compound & symmetry & system & method & remark & result \\
\hline
1T-NbS$_2$ & P-3m1, trigonal & under 0.5 GPa pressure & rev-vdW-DF2 & - & DOS within ~0.2 eV of E$_F$ 0.587 states/eV per atom; ⟨v$_F$⟩ 4.519 10⁵ m/s \\
sodium strontium iron nitride NaSr$_2$Fe$_2$N$_3$ & C2/c, monoclinic & -4.5% strain applied along the [100] axis & r2SCAN meta-GGA & - & volume 16.1 Å³/atom \\
yttrium copper silver selenide Y$_2$CuAgSe$_4$ & Pm, monoclinic & (001) in-plane biaxial strain of -2.4% & r2SCAN meta-GGA & - & volume 24.0 Å³/atom \\
ScAl2Ga2N5 & I-4m2 & Imm2 order with 0% unlike pairs & r2SCAN meta-GGA & - & energy relative to the Imm2 ordering with 40% unlike pairs 0.745 meV/atom \\
CuZn5O6 & P3m1 & - & PBEsol+D3 & - & magnetization M 0.04 μB per atom \\
Ir$_4$WMo$_3$Zr$_4$Hf$_4$ & P-43m, cubic & - & optB88-vdW & - & DOS within ~0.4 eV of E$_F$ 0.763 states/eV per atom \\
gadolinium cobalt lead silicide GdCoPbSi$_2$ & Aem2, orthorhombic & under 5 GPa pressure & HSE06 hybrid DFT & - & theoretical E$_{gap}$ 0.00 eV \\
Ca2ZnS3 & P-3m1 & - & WC & - & bulk elastic modulus 75 GPa \\
MgSc$_2$Fe intermetallic & P4/mmm, tetragonal & (001) in-plane biaxial strain of +2% & DFT-LDA & doubtful & ⟨v$_F$⟩ 3.202 10⁵ m/s; total energy per atom referenced to zero strain 5.265 meV/atom \\
RuCo$_8$ intermetallic & I4/mmm, tetragonal & - & TM & doubtful: it includes the strain energy of another functional's geometry & formation energy per atom 0.09 eV/atom \\
zirconium tungsten chromium nitride ZrW$_3$CrN$_5$ & R3m, rhombohedral & - & r2SCAN meta-GGA & doubtful & DOS within ~0.2 eV of E$_F$ 0.396 states/eV per atom \\
MnGaAl intermetallic & P4$_2$/mmc, tetragonal & - & SevenNet-l3i5 (machine-learned potential) & - & C44 47.33 GPa; isotropic Poisson ratio (VRH) 0.277; polycrystalline longitudinal sound velocity 5.727 km s⁻¹; polycrystalline transverse sound velocity 3.183 km s⁻¹; Debye temperature from elastic constants 419.4 K \\
strontium gold oxide SrAuO$_2$ & Cmmm, orthorhombic & - & MACE-MPA-0 (machine-learned potential) & - & volume 16.1 Å³/atom \\
PbSrCu$_2$Lu$_2$S$_6$ & Amm2, orthorhombic & - & HSE06 hybrid DFT & - & theoretical min. direct gap 2.694 eV; hole effective mass (harmonic mean over directions) 1.544 mₑ \\
lanthanum platinum oxide La$_4$PtO$_8$ & Cmmm, orthorhombic & - & mBJ & doubtful & m$_e$* 1.23 mₑ \\
scandium hafnium nitride Sc$_3$Hf$_2$N$_4$ & R-3m, rhombohedral & - & r2SCAN-L & - & DOS within ~0.2 eV of E$_F$ 0.332 states/eV per atom \\